Computed values

Within r2SCAN+rVV10, initially clean ZrN(100) after adsorption of 14.3 F atoms per nm² (0.84 nm^2 surface supercell) (remark: a rebuilt layer, which a real surface needn't reach; from a provisional projection; the slab may be too thin) is found to have a mean ICOHP of the intact back bonds to N before the modification (lifted surface Zr bonded to 6 F of the added atoms) of -3.59 eV and a mean ICOHP of the intact back bonds to N after the modification (lifted surface Zr bonded to 6 F of the added atoms) of -1.88 eV.